Simulation summary

Task: estimate the PBE result for monoclinic BaBiO3 (space group C2/m).
Answer: N(E) within ~0.2 eV of EF 0.041 states/eV per atom

Q: What does PBEsol give for tetragonal Mn2Cu3 (space group I4/mmm) (uniaxial strain ε = -0.5% along [100])?
A: The N(E) within ~0.2 eV of EF is 0.629 states/eV per atom, the spin polarization near the Fermi level is -42.08 %, the highest spin magnetic moment among all atomic sites is 3.452 Bohr magnetons, the E_strain is 0.004 meV per atom and the uniaxial stress (tension positive) is 0.014 GPa.

Q: What does PBEsol give for hexagonal CdAl2SiO6 (space group P-6m2)?
A: The N(E) within ~0.2 eV of EF is 0.060 states/eV per atom.

Task: estimate the PW91 result for cubic La2NiMnS6 (space group Fm-3m) (under 7.5 GPa).
Answer: N(E) within ~0.2 eV of EF 0.290 states/eV per atom, spin polarization near the Fermi level -13.58 % and highest spin magnetic moment among all atomic sites 2.700 Bohr magnetons

Q: What does TPSS give for orthorhombic ordered Zr0.5Hf0.5C (space group Pmmn)?
A: The N(E) within ~0.2 eV of EF is 0.144 states/eV per atom.

Task: estimate the PBEsol result for tetragonal ordered Ta0.5Nb0.5N (space group P4/mmm) (remark: doubtful).
Answer: N(E) within ~0.2 eV of EF 0.461 states/eV per atom

Task: estimate the optB88-vdW result for monoclinic ordered NiSi0.25Ge0.75 (space group Pm) (sheared by +1.2% between the [001] and [010] axes).
Answer: N(E) within ~0.2 eV of EF 0.309 states/eV per atom, E_strain 0.432 meV per atom and shear stress 0.825 GPa

Task: estimate the PBEsol result for rhombohedral Ag3Au3GaSb (space group R3m).
Answer: N(E) within ~0.2 eV of EF 0.253 states/eV per atom

Q: What does SCAN give for WTaN2 (space group P3m1)?
A: The N(E) within ~0.2 eV of EF is 0.719 states/eV per atom and the average Fermi velocity is 2.887 10⁵ m/s.

Q: What does PBE give for SrCaRu2O6 (space group I-42m) (+1.2% biaxial strain in the (001) plane)?
A: The N(E) within ~0.2 eV of EF is 0.523 states/eV per atom, the spin polarization near the Fermi level is -40.84 %, the highest spin magnetic moment among all atomic sites is 1.010 Bohr magnetons, the E_strain is 3.080 meV per atom and the mean in-plane stress (negative in compression) is 3.221 GPa.

Task: estimate the PBE result for orthorhombic CrW3C2N2 (space group Fmm2).
Answer: N(E) within ~0.2 eV of EF 0.394 states/eV per atom

Task: estimate the LDA result for Ti2CN (space group R-3m).
Answer: N(E) within ~0.2 eV of EF 0.329 states/eV per atom

Task: estimate the r2SCAN result for rhombohedral Ir4Cd (space group R-3m) (-1.5% isotropic strain within the (0001) plane).
Answer: N(E) within ~0.2 eV of EF 0.870 states/eV per atom, E_strain 14.12 meV per atom and mean in-plane stress (negative in compression) -10.23 GPa

Q: What does PBE give for monoclinic Ti2IrPtSi4 (space group Pm) (uniaxial strain ε = +1% along [010])?
A: The N(E) within ~0.2 eV of EF is 0.469 states/eV per atom, the E_strain is 0.602 meV per atom and the uniaxial stress (tension positive) is 1.228 GPa.

Q: What does r2SCAN+D3(BJ) give for orthorhombic BaCu3O4 (space group Cmmm) (+1% isotropic strain within the (001) plane)?
A: The N(E) within ~0.2 eV of EF is 0.385 states/eV per atom.

Q: What does r2SCAN give for tetragonal Co2Cu3Al5 (space group P4/mmm) (same cell size and shape as Pt2Cu3Al5) (remark: doubtful: the k-mesh, or the interpolation on it, may be too coarse)?
A: The N(E) within ~0.2 eV of EF is 0.303 states/eV per atom and the spin polarization near the Fermi level is 3.61 %.

Task: estimate the SCAN result for orthorhombic VNb2CN2 (space group Immm) (remark: doubtful).
Answer: N(E) within ~0.2 eV of EF 0.541 states/eV per atom

Task: estimate the r2SCAN result for orthorhombic TaVN2 (space group Imm2).
Answer: N(E) within ~0.2 eV of EF 0.067 states/eV per atom

Q: What does PBEsol give for tetragonal In3PSb2 (space group I4/mmm) (under 3 GPa)?
A: The N(E) within ~0.2 eV of EF is 0.558 states/eV per atom.

Task: estimate the PBEsol result for CoAl (space group R-3m).
Answer: N(E) within ~0.2 eV of EF 0.893 states/eV per atom, average Fermi velocity 3.489 10⁵ m/s, spin polarization near the Fermi level -26.50 %, highest spin magnetic moment among all atomic sites 0.635 Bohr magnetons and E − E(CsCl-type) 382.0 meV per atom

Task: estimate the PBEsol result for tetragonal ordered Zr0.4Ti0.6N (space group I4/mmm) (-0.75% isotropic strain within the (001) plane).
Answer: N(E) within ~0.2 eV of EF 0.401 states/eV per atom, E_strain 2.464 meV per atom and mean in-plane stress (negative in compression) -5.209 GPa

Task: estimate the LDA result for anatase IrO2 (space group I41/amd).
Answer: N(E) within ~0.2 eV of EF 0.590 states/eV per atom

Q: What does r2SCAN give for 4H-Ag (+2.4% isotropic strain within the (0001) plane)?
A: The N(E) within ~0.2 eV of EF is 0.260 states/eV per atom and the average Fermi velocity is 14.20 10⁵ m/s.

Q: What does PBE give for a sheet of Re3S4Se2?
A: The N(E) within ~0.2 eV of EF is 0.408 states/eV per atom.